With r²SCAN, we obtain for Co$_{0.51}$Cr$_{0.34}$B$_{0.15}$ glass (remark: a learned potential made the glass) a mass density of 7.654 g/cm³, a mean coordination number (MCN) of 12.285, a bond length averaged over all bonds of 2.485 Å and an energy of formation ΔE$_f$ of 0.185 eV per atom.